Computed values

ωB97X-D3(BJ) predicts that gaseous Hf(SH)2 (name: bis(sulfanyl)hafnium) has a Hf(center)–S(ligand) distance of 2.378 Å and a S-Hf-S bond angle of 149 degrees. ωB97X-D3(BJ) predicts that gaseous Hf(SH)2⁻ (doublet, anion of: bis(sulfanyl)hafnium) has a Hf(center)–S(ligand) distance of 2.443 Å and a S-Hf-S bond angle of 164 degrees.